| Crystal | Space group | Functional | Result |
|---|---|---|---|
| ScTeCl | Cmcm, orthorhombic | DFT (r2SCAN) | hole effective mass in the heaviest direction 4.19 m_0; VB1–VB2 splitting at the VBM 1.10 eV; minimum interband spacing to the next-higher band over near-edge electron states 0.04 eV; smallest energy separation to the next band among states near the valence band maximum 1.00 eV; mean intralayer effective mass of holes with the r²SCAN functional 0.25 m_0 |
| SnAlLuO5 | Pbam, orthorhombic | DFT (r2SCAN) | hole effective mass in the heaviest direction 8.18 m_0; VB1–VB2 splitting at the VBM 0.00 eV; minimum interband spacing to the next-higher band over near-edge electron states 1.33 eV; smallest energy separation to the next band among states near the valence band maximum 0.00 eV; splitting between the spin-up and spin-down conduction band minima 0.00 eV; splitting between the spin-up and spin-down valence band maxima 0.00 eV |